Simulation summary

With PBEsol, we obtain for a W atom occupying a Ta lattice site (site 2 of 4) in monoclinic Ta₇Mo (space group P2/m) (1 in 28) a DOS near E_F (about ±0.4 eV) of 1.170 states/eV per atom.
Calculations on hexagonal dimagnesium silicide (space group P6̄2m) with LDA yield a DOS near E_F (about ±0.4 eV) of 0.248 states/eV per atom.